Calculated properties

* NbNi4 (I4/m): DFT-PBEsol min. optical phonon freq. at Γ (imag. as negative) 184.6 cm^-1, ρ<sub>ph</sub>(300 K) in the ab plane 41.24 μΩ cm, ρ<sub>c</sub> (phonon-limited, 300 K) 44.63 μΩ cm, λ<sub>ep</sub> 0.364, electronic MFP λ<sub>e</sub> (T = 300 K) 3.483 nm
* Y3PdHg2 (P-3m1): DFT-r2SCAN min. optical phonon freq. at Γ (imag. as negative) 25.64 cm^-1
* hexagonal dicobalt germanide (P6<sub>3</sub>/mmc, hexagonal): DFT-PBEsol min. optical phonon freq. at Γ (imag. as negative) 77.19 cm^-1
* Si<sub>3</sub>GeC<sub>6</sub> (Cm, monoclinic), (100) plane strained biaxially by -0.75%: DFT-HSE06 min. optical phonon freq. at Γ (imag. as negative) 173.1 cm^-1